We ran r²SCAN+D4 on triclinic AgHCO₃ (space group P-1) and found that its DOS effective mass of electrons m_de is 1.34 m0, its closest approach in energy of the next band to the lowest conduction band in the vicinity of the CBM is 2.43 eV, its smallest principal value of the conduction-band effective mass tensor is 0.71 m0, its heaviest principal electron mass is 2.31 m0, its interband spacing to the next-higher band at the electron band edge is 2.66 eV and its valence-band DOS effective mass is 3.69 m0.

We ran r²SCAN+rVV10 on chalcopyrite CuGaTe₂ (space group I-42d) and found that its calculated band gap is 0.78 eV. In the lab, it shows a band gap of 1.2 eV (chalcopyrite, 300 K).

When BaCo4Si2P10 (space group C2/m) is calculated with r2SCAN, the ΔE_f is -0.51 eV atom⁻¹.

When GeSiON2 (space group Cm) is calculated with TASK, the calculated band gap is 5.26 eV.

We ran r²SCAN+rVV10 on LuHg3 (space group P63/mmc) and found that its net spin moment is 0.00 Bohr magnetons per atom.

We ran r2SCAN on Li3ClF6 (space group Cm) and found that its electronic contribution to the dielectric constant from r2SCAN is 2.21.

When orthorhombic AgBr (space group Cmcm) is calculated with r²SCAN+rVV10, the largest principal effective mass of holes is 4.86 m0, the energy separation between the highest and second-highest valence bands at the VBM k-point is 0.06 eV, the closest approach in energy of the next band to the lowest conduction band in the vicinity of the CBM is 1.96 eV and the minimum VB1–VB2 splitting over states near the VBM is 0.00 eV. When AgBr (Fm-3m) is measured, the hole mass is 0.79 m_e (single crystal, polaron mass; one of two values from band anisotropy, cyclotron resonance).

When rhombohedral Ca₃Ga₄As (space group R-3m) is calculated with r2SCAN, the volume per atom is 22.7 Å^3/atom.

When trigonal TaVOs (space group P3m1) is calculated with PBEsol with the coupling to phonons, the Sommerfeld constant γ is 3.90 mJ/(mol K²).

We ran r2SCAN on tetragonal RbPt₂B₂ (space group I4/mmm) and found that its total solar absorptance of a smooth, flat surface is 50 %, its localised surface plasmon Q factor (−ε_1/ε_2) for 633 nm light is 0.54, its R(633 nm) is 49 %, its daylight transmittance at a film thickness of 10 nm is 66 % and its variation of reflectance R with polarisation at 633 nm is 45 points.

When LiCl (space group Pnma) is calculated with r2SCAN, the density is 1.69 g/cm^3, the formation energy ΔE_cp relative to the most competing phases is 14 meV atom⁻¹ and the atomization energy per atom is 3.49 eV atom⁻¹. In experiments on LiCl (Fm-3m), the cohesive energy is 689.66 kJ/mol (298.15 K, atomisation enthalpy at 298 K). In experiments on LiCl (rock-salt, Fm-3m), the density is 2.07 g/cm³.

When PtO2 (space group Fd-3m) (temperature: 300) is calculated with Boltzmann equation in PET-MAD (on a structure that the potential relaxed and DFT didn't), the average phonon thermal conductivity at 300 K from Boltzmann transport with an ML potential is 80.30 W/(m K), the largest eigenvalue of the κ_l tensor at 300 K (MLIP + BTE) is 80.30 W/(m K), the lowest principal lattice thermal conductivity (LTC) at 300 K from a phonon BTE calculation with a machine learning potential (MLP) is 80.3 W/(m K), the κ_L,max/κ_L,min at 300 K (MLIP, BTE) is 1.00, the direction-averaged LTC in the isotopically pure limit at 300 K (MLP-based phonon BTE) is 83.40 W/(m K) and the average phonon broadening relative to mode frequency at 300 K from the BTE with a machine-learning force field is 0.2 %.

When monoclinic Li₂CuTaO₄ (space group C2/m) (element: O) is calculated with r²SCAN, with a core hole, the mean E_B(O 1s) with the core hole included is 529.94 eV and the maximum O 1s BE difference between sites is 0.18 eV.

We ran r²SCAN+rVV10 on rhombohedral NaIrS₂ (space group R-3m) and found that its net spin moment is 0.00 Bohr magnetons per atom.

We ran r2SCAN on Ir2GaSi (space group Fm-3m) and found that its density is 14.77 g/cm^3, its formation energy ΔE_cp relative to the most competing phases is 297 meV atom⁻¹, its atomization energy per atom is 5.76 eV atom⁻¹ and its density of states at the Fermi level is 0.38 per eV per atom.

We ran anisotropic Eliashberg theory in PBEsol on C14 Laves phase Na₂Ba and found that its critical temperature within the anisotropic Migdal–Eliashberg formalism is 0.0 K.